First-principles data

According to HISS, Ti2PdNiZn2In2 (P-4m2) has a lowest optical phonon frequency at Γ (imaginary shown as negative) of 27.05 cm^-1.
At the GGA-PBEsol level, K2NaBi (P6_3/mmc) (under biaxial strain of -3% in the (0001) plane) shows a lowest optical phonon frequency at Γ (imaginary shown as negative) of 32.65 cm^-1.
According to SevenNet-l3i5 (machine-learned potential), CaNi3Al2 (P6/mmm) (external pressure of 8 GPa) has a lowest optical phonon frequency at Γ (imaginary shown as negative) of 32.85 cm^-1.
According to r²SCAN, HfNbTa2Ge2 (Cmcm) (external pressure of 5 GPa) has a lowest optical phonon frequency at Γ (imaginary shown as negative) of -44.60 cm^-1.
At the PET-OMat-S (machine-learned potential) level, Ru2N (R-3m) (at 8 GPa) shows a lowest optical phonon frequency at Γ (imaginary shown as negative) of 148.2 cm^-1.
At the GGA-PBEsol level, NaInGeO4 (I-4) shows a lowest optical phonon frequency at Γ (imaginary shown as negative) of 129.9 cm^-1, an average electronic part of the relative permittivity of 3.134, a zero-frequency electronic refractive index (directional average) of 1.770 and a double refraction (ne − no) of 0.075.
At the PET-OMAD-S+D3(BJ) (machine-learned potential) level, CsKTe (P4/nmm) shows a lowest optical phonon frequency at Γ (imaginary shown as negative) of 37.60 cm^-1.
At the MACE-MPA-0 (machine-learned potential) level, ScLaPt2Al2 (P-3m1) (external pressure of 4 GPa) shows a lowest optical phonon frequency at Γ (imaginary shown as negative) of 68.85 cm^-1.
At the GGA-PBEsol level, Lu4Ir2AgAuC2 (I4/mmm) (sheared by +3.38% between the [100] and [001] axes) shows a lowest optical phonon frequency at Γ (imaginary shown as negative) of -35.55 cm^-1.
According to PET-MAD-S 1.6 (machine-learned potential), GaAlB2N4 (Cm) has a lowest optical phonon frequency at Γ (imaginary shown as negative) of 203.2 cm^-1.
According to r²SCAN, Nb3Pt4 (I4/mmm) has a lowest optical phonon frequency at Γ (imaginary shown as negative) of 61.13 cm^-1.
According to GGA-PBEsol, ZrPd5 (Cmmm) has a lowest optical phonon frequency at Γ (imaginary shown as negative) of 124.7 cm^-1.
At the r²SCAN level, anti-Ruddlesden–Popper Ca4Bi2O shows a lowest optical phonon frequency at Γ (imaginary shown as negative) of 53.23 cm^-1.
At the HSE level, Zr8Si3Ge (P422) shows a lowest optical phonon frequency at Γ (imaginary shown as negative) of 139.4 cm^-1.
At the rVV10 level, InSbS3 (Pmn2_1) (constrained to the BiSbS3 lattice) (remark: doubtful: a control may not isolate what it is meant to, or may not be quite as described) shows a lowest optical phonon frequency at Γ (imaginary shown as negative) of -45.01 cm^-1.
At the r²SCAN level, Sc3ZnGa2 (P4/mmm) shows a lowest optical phonon frequency at Γ (imaginary shown as negative) of 107.4 cm^-1.
At the PET-MAD-S 1.6 (machine-learned potential) level, FrNa2TaO4 (I-42m) shows a lowest optical phonon frequency at Γ (imaginary shown as negative) of 50.03 cm^-1.
At the LDA level, InAsO2 (R-3m) shows a lowest optical phonon frequency at Γ (imaginary shown as negative) of 101.5 cm^-1.
At the r²SCAN level, K2PbHfTe4 (P2/m) shows a lowest optical phonon frequency at Γ (imaginary shown as negative) of 37.46 cm^-1.
At the LDA level, In3GaAs4 (Pmm2) shows a lowest optical phonon frequency at Γ (imaginary shown as negative) of 47.92 cm^-1.
At the SevenNet-0+D3(BJ) (machine-learned potential) level, BaHfSiO5 (C2/c) shows a lowest optical phonon frequency at Γ (imaginary shown as negative) of 40.73 cm^-1.
At the GGA-PBEsol level, RbCaAs (P4/nmm) shows a lowest optical phonon frequency at Γ (imaginary shown as negative) of 45.78 cm^-1, an average electronic part of the relative permittivity of 5.978 and a zero-frequency electronic refractive index (directional average) of 2.445.
According to HSE, Ag2Zn2AlGaTe6 (P1) (external pressure of 3 GPa) has a lowest optical phonon frequency at Γ (imaginary shown as negative) of 30.38 cm^-1.
At the GGA-PBEsol level, HfZr2Co6Sn3 (Immm) shows a lowest optical phonon frequency at Γ (imaginary shown as negative) of 100.1 cm^-1.
According to GGA-PBEsol, BaGa (R-3m) (-1.5% uniaxial strain along [11-20]) has a lowest optical phonon frequency at Γ (imaginary shown as negative) of 31.94 cm^-1.
At the HSE12s level, CsCl-type CoSi (-0.5% [001] uniaxial strain) shows a lowest optical phonon frequency at Γ (imaginary shown as negative) of 274.8 cm^-1.
At the HSE level, Ca3PF3 (P21/m) shows a lowest optical phonon frequency at Γ (imaginary shown as negative) of -110.2 cm^-1.
According to optPBE-vdW, InGaSe2Te (Cm) (-0.75% biaxial strain in the (001) plane) has a lowest optical phonon frequency at Γ (imaginary shown as negative) of 11.55 cm^-1.
At the r²SCAN level, Mg2HgZnS4 (P3m1) (external pressure of 2 GPa) shows a lowest optical phonon frequency at Γ (imaginary shown as negative) of 25.38 cm^-1, an average electronic part of the relative permittivity of 5.038 and a zero-frequency electronic refractive index (directional average) of 2.244.
According to GGA-PBEsol, Hf2SiN (P6_3/mmc) has a lowest optical phonon frequency at Γ (imaginary shown as negative) of 68.61 cm^-1.
According to optB88-vdW, TiCu2Al (Fm-3m) has a lowest optical phonon frequency at Γ (imaginary shown as negative) of 150.5 cm^-1.
At the HSE level, rocksalt CdS (under biaxial strain of -0.5% in the (110) plane) shows a lowest optical phonon frequency at Γ (imaginary shown as negative) of 126.7 cm^-1.